orthorhombic Ni5Si [Pmmn] was studied in MS-PBEl, where its computed bandgap equals 0.00 eV.
Within HSE06, the hexagonal ScCu3Ga2(10-10) surface [P6_3/mmc] (10.7-Å-thick slab) is found to have a computed bandgap of 0.00 eV.
rhombohedral In2TeSe [R-3m] was studied in HSE06, where its computed bandgap equals 0.00 eV.
A (110) slab of TiV2Mo (about 9 Å thick, with zirconium in place of the outermost titanium) was studied in r²SCAN, where its computed bandgap equals 0.00 eV.
the tetragonal NbAu2Zn3(101) surface [P4/mmm] (5.5-Å-thick slab) was studied in SOGGA, where its computed bandgap equals 0.00 eV.
Within r²SCAN+rVV10, the monoclinic Mo2AsS2(010) surface [P2_1/m] (6.3-Å-thick slab) is found to have a computed bandgap of 0.00 eV.
Within revPBE0, monoclinic CsAuC2 [C2/m] is found to have a computed bandgap of 3.57 eV.
trigonal RuNi [P3m1] was studied in HSE06, where its computed bandgap equals 0.00 eV.